DFT results

compound  system  theory  remark  result
NH2 adsorbed on bare In0.5Ga0.5As(110)  coverage 0.69 per nm², intact  r2SCAN+rVV10  the alloy is an ordered stand-in  shortest N_ads–Ga_surf bond distance 1.84 angstrom; largest Δd(N-H) on adsorption -0.014 angstrom
N adatom on GaN(0001) with 3/4 of the top-layer Ga atoms capped by OH and 1/4 by H$_2$O  surface coverage 0.95 /nm²  r2SCAN+rVV10  the slab has an unscreened polarization field; the surface is metastable, as it has a lower form; at best metastable, as a reacted form is lower in r2SCAN+rVV10; a bond of the surface opens  shortest N_ads–Ga_surf bond distance 1.90 angstrom; shortest bond length between adsorbate N and surface N 1.36 angstrom
SiMe3(NMe2) adsorbed on fluorinated β-Ga2O3(010), with 2.9 terminal F and 8.7 bridging F per nm²  molecularly adsorbed at 0.73 per nm²  r2SCAN+rVV10  the surface is metastable, as it has a lower form  shortest N_ads–Ga_surf bond distance 2.06 angstrom; largest Δd(Si-N) on adsorption 0.160 angstrom; largest Δd(C-N) on adsorption 0.055 angstrom; largest Δd(Si-C) on adsorption -0.014 angstrom
SiH2(NHtBu)2 adsorbed on amorphous InGaZnO4 with 6.9 OH per nm²  coverage 0.43 per nm², intact  r2SCAN+rVV10  one small patch, and a learned potential made the glass; the surface is metastable, as it has a lower form; a bond of the surface opens  shortest N_ads–Ga_surf bond distance 1.99 angstrom; shortest Si_ads–O_surf bond distance 1.71 angstrom; largest Δd(Si-N) on adsorption 0.234 angstrom; largest Δd(Si-H) on adsorption 0.064 angstrom; largest Δd(C-N) on adsorption 0.049 angstrom